orthorhombic Zr$_{2}$Ni$_{3}$Si$_{4}$ in Cmce, (1 1 0) surface, NM calculation by r2SCAN -> vacuum work function 4.37 eV
Co3Al2B2 in Cmmm by r2SCAN+rVV10 -> average volume per atom 9.6 Å³ per atom
triclinic Ag$_{24}$FeSb$_{7}$O$_{32}$ in P1 by HSEsol -> E$_{form}$ -0.64 eV/atom
cubic ScZr$_{6}$N$_{8}$ in Fm$\bar{3}$m by r2SCAN -> B$_{0}$ 239 GPa
rhombohedral Ba$_{4}$ZrRu$_{3}$O$_{12}$ in R$\bar{3}$m by r2SCAN (remark: the magnetic order is undecided) -> maximum atomic magnetic moment μ$_{max}$ 1.11 μB, net magnetization 0.00 T
rhombohedral Hf$_{4}$N$_{3}$ in R3m by a learned potential, on slabs that it relaxed and DFT didn't -> area-weighted surface energy of the Wulff shape (MLIP-relaxed slabs, no DFT relaxation) 2.33 J/m², Wulff area fraction of the main facet family from slabs relaxed with a machine-learning potential but not with DFT 48 %, equilibrium crystal shape (ECS) flatness (slabs relaxed by ML potential, not DFT) 1, equilibrium morphology elongation (slabs optimised with an ML potential, not with DFT) 1.08, Wulff particle sphericity Ψ (surface slabs relaxed by a machine-learning force field, not DFT) 0.93
monoclinic LaWBO$_{6}$ in P2$_{1}$ by an optimally tuned hybrid with spin-orbit coupling -> calculated band gap E$_{g}$ 6.19 eV
TiFe5 in F-43m by r2SCAN -> B$_{0}$ 160 GPa
orthorhombic HfFeSi in Pnma by r2SCAN -> crystallographic density D$_{x}$ 9.77 g/cm³, energy relative to the most stable decomposition products -61 meV atom⁻¹, cohesion energy 5.95 eV/atom, D(E$_{F}$) 0.20 per eV per atom
famatinite Cu3SbS4 in I-42m by r2SCAN -> E$_{form}$ of the lowest-energy stoichiometric antisite pair 1.72 eV
rhombohedral Ti$_{3}$C$_{2}$Se$_{2}$ in R$\bar{3}$m, (0001) surface by r2SCAN -> vacuum work function 5.55 eV
triclinic ordered Ga$_{1.75}$Al$_{0.25}$O$_{3}$ in P$\bar{1}$ by HSE06 -> crystallographic density D$_{x}$ 5.67 g/cm³, energy relative to the most stable decomposition products 2 meV atom⁻¹
monoclinic InGa$_{2}$AlO$_{6}$ in Cm by r2SCAN -> self-trapped hole (STH) binding energy 0.76 eV, separation between the STH level and the top of the valence band 1.92 eV
rhombohedral potassium magnesium carbonate (K$_{2}$Mg(CO$_{3}$)$_{2}$) in R$\bar{3}$m, (0001) surface, atoms: as cut by band alignment in G0W0 (on r2SCAN's bands) -> G₀W₀ ionisation potential (IP) 5.58 eV, G0W0 electron affinity -2.71 eV
hexagonal Hf$_{2}$CSb in P6$_{3}$/mmc by r2SCAN -> modulus of rigidity (G) 62 GPa, E-modulus 165 GPa
Na2PbI4 in Cmmm by HSE06 -> calculated smallest direct gap 3.74 eV